Simulation summary

CdS:Cl (wurtzite, P6₃mc) with Cl replacing 2.78% of the S atoms (5.5×10²⁰ cm⁻³), periodic doping, neutral charge state, lattice vectors held at pristine r2SCAN+rVV10 values, SOC off | TASK on r2SCAN geometries (remark: not checked against measurements) | Ω_cell × rms electron–dopant matrix element M_kk′ for k and k′ 0.47 Å⁻¹ apart at 0.85 eV from the band edge 74 eV Å³